First-principles data

In<sub>2</sub>MgO<sub>4</sub>(100) (P4<sub>1</sub>22, no. 91), a half layer of O termination above a half layer of In, a half layer of O and MgIn<sub>3</sub>O<sub>4</sub>, from the bulk band edges by hybrid DFT (HSE06) => ionisation energy 7.7 eV
CaIn (I4/mmm), (001) surface, ending in 4 In over Ca by DFT (r2SCAN) => work function 4.2 eV
chalcopyrite AgGaS2 (I-42d), Ga vacancy by r2SCAN with HSE06 band edges (remark: further charges may be stable) => unpaired electron count at charge +2 1, unpaired electron count at charge +1 0.00, unpaired electron count at charge 0 1, unpaired electron count at charge -2 1, unpaired electron count at charge -3 0.00
4H-CSi, C<sub>i</sub>-P<sub>Si</sub> associate by hybrid DFT (HSE06) => E<sub>b</sub> (Fermi energy at the valence band edge, > 0 is attractive) -1.21 eV, E<sub>b</sub> (Fermi energy at mid-gap, > 0 is attractive) 0.41 eV, E<sub>b</sub> (Fermi energy at the conduction band edge, > 0 is attractive) 2.08 eV, E<sub>b</sub> (neutral defects, > 0 is attractive) 1.98 eV
orthorhombic perovskite CaHfS<sub>3</sub>(001), 2 S termination above S, from the bulk band edges by DFT (r2SCAN) => ionisation energy 6.1 eV
AlCa<sub>2</sub>FeO<sub>3</sub>P (P4/nmm, no. 129) by DFT (r2SCAN) => calculated band gap E<sub>g</sub> 0.0 eV
ferroelectric LiNbO<sub>3</sub> (R3c, no. 161), F<sub>O</sub> defect by r2SCAN with HSE06 band edges (remark: further charges may be stable) => unpaired electron count at charge +1 0.00, unpaired electron count at charge 0 1
O<sub>20</sub>Sn<sub>7</sub>Ti<sub>3</sub> (Cmmm, no. 65), Cl<sub>O</sub> defect, 8o position, fractional coordinates 0.2, 0, 0.3 by r2SCAN with HSE06 band edges (remark: further charges may be stable) => PL FWHM (300 K, hole capture, initial charge 0) 0.58 eV